First-principles data

[GGA-PBEsol] Pr₂MnTiO₆ (space group Fm3̄m) (remark: not the ground state): mean atomic volume = 11.1 A^3/atom
[r²SCAN] Hg₄S₂SeTe (space group P3m1), P3m1 site ordering, fraction of unlike pairs = 10%: total energy minus that of the P3m1 configuration in which 20% of pairs are unlike = 0.151 meV atom⁻¹
[GGA-PBE] Sc2O2S (space group P63/mmc), +0.5% uniaxial strain along [1-100]: directionally averaged hole effective mass (harmonic mean) = 0.878 m₀
[GGA-PBEsol] CoMn (space group Pm-3m): net magnetization = 2.00 μB/atom
[DFT-LDA] PbSnO3 (space group Amm2): directionally averaged hole effective mass (harmonic mean) = 0.954 m₀
[DFT-LDA] GaAlNSb (space group R3m) (remark: doubtful): D(E) averaged from about 0.2 eV below to about 0.2 eV above E_F = 0.240 states/eV per atom, average band velocity magnitude at E_F = 9.048 10⁵ m/s
[GGA-PBEsol] TiCoSi (space group P6̄2m): D(E) averaged from about 0.2 eV below to about 0.2 eV above E_F = 0.722 states/eV per atom
[PBEsol+D3] CdZn₃O₄ (space group Cm), +3.6% biaxial strain parallel to (001): mean atomic volume = 12.9 A^3/atom
[DFT-LDA] LiGaSSe (space group P3m1), -2% biaxial strain in the (0001) plane: D(E) averaged from about 0.2 eV below to about 0.2 eV above E_F = 0.229 states/eV per atom, ΔE vs. the undeformed cell = 4.354 meV atom⁻¹, direction-averaged in-plane stress σ_ip (positive for tension) = -1.799 GPa
[GGA-PBEsol] 4H-SiC, +1% biaxial strain parallel to (101̄0), zero out-of-plane strain: mean NN distance = 1.893 Å, distance from silicon to the closest atom in its first coordination shell = 1.892 Å, first-shell Si bond distance (max.) = 1.912 Å
[SevenNet-l3i5 (machine-learned potential)] Mo₃RuNi₂Si₃ (space group P3m1): frequency of the lowest Γ-point optical mode (negative values denote imaginary frequencies) = -40.13 cm⁻¹
[GGA-PBE] HfSiC₂ (space group R3m): mean atomic volume = 13.4 A^3/atom
[DFT-LDA] Sc₂AlN₃ (space group I4/mmm), +2.4% biaxial strain parallel to (110) (remark: doubtful: the gap is so narrow that the bands may be crossed or inverted): calculated direct gap E_g,dir = 0.207 eV
[GGA-PBEsol] CdZnS₂ (space group P3m1): bulk modulus B = 67 GPa
[GGA-PBE] Al₂O₃ (space group R3m), -3% biaxial strain parallel to (0001), zero out-of-plane strain: m_e* = 0.39 m₀
[HSE] SiGe (space group P6̄m2), -1% biaxial strain parallel to (101̄0): calculated direct gap E_g,dir = 0.915 eV
[rSCAN] antiperovskite Co₃InN: net magnetization = 0.64 μB/atom
[DFT-LDA] WTiS₂Te₂ (space group P6̄m2): D(E) averaged from about 0.2 eV below to about 0.2 eV above E_F = 0.594 states/eV per atom
[PBE+D3(BJ)] AuAgMg2 (space group Fm-3m): D(E) averaged from about 0.2 eV below to about 0.2 eV above E_F = 0.269 states/eV per atom, average band velocity magnitude at E_F = 12.68 10⁵ m/s
[GGA-PBE] Al₃PAs₂ (space group I4̄m2), -2.25% strain along the [100] axis, no transverse cell relaxation: mean NN distance = 2.416 Å, distance from arsenic to the closest atom in its first coordination shell = 2.443 Å, first-shell As bond distance (max.) = 2.456 Å
[SevenNet-l3i5 (machine-learned potential)] In₂GaAlS₅O (space group Cm): mean atomic volume = 20.0 A^3/atom
[GW (G0W0@PBEsol)] InGaAl₂N₄ (space group P4̄2m): calculated direct gap E_g,dir = 2.685 eV
[GGA-PBEsol] Ge₂STe (space group Cm), -1% biaxial strain parallel to (100) (remark: doubtful): m_e* = 0.18 m₀
[PBE0@PBE] InGaSSe, isolated sheet, in-plane ε_xx = ε_yy = +0.5%: calculated electronic band gap = 3.04 eV
[GW (G0W0@PBE)] ZnTe: calculated direct gap E_g,dir = 2.295 eV; vs measured: band gap 2.26 eV (298 K)
[GGA-PBEsol] TiMo3Co8 (space group P-4m2), +2% biaxial strain in the (001) plane, other dimensions held: mean NN distance = 2.442 Å, distance from cobalt to the closest atom in its first coordination shell = 2.324 Å, first-shell Co bond distance (max.) = 2.362 Å
[GGA-PBE] BaSrHf₂O₆ (space group P4/mmm): frequency of the lowest Γ-point optical mode (negative values denote imaginary frequencies) = 40.61 cm⁻¹
[r²SCAN] HfTa₂NbO₈ (space group Imm2), -0.8% biaxial strain parallel to (100): mean atomic volume = 11.8 A^3/atom
[MACE-MPA-0 (machine-learned potential)] Sr₂ZrRuO₆ (space group I4/m): mean atomic volume = 13.5 A^3/atom
[GGA-PBE] Ir₃NiSi₈ (space group Pmmm): D(E) averaged from about 0.4 eV below to about 0.4 eV above E_F = 0.285 states/eV per atom
[r²SCAN] HfZr₃O₈ (space group Amm2), -0.5% biaxial strain parallel to (010): first-shell O bond distance (max.) = 2.610 Å, ε_zz (z normal to the (010) plane) = 0.397 %
[optB88-vdW] In₂TeS (space group Ima2), strained +6.75% in shear between [100] and [010] (remark: doubtful: so small a gap may close between the k-points): calculated electronic band gap = 0.09 eV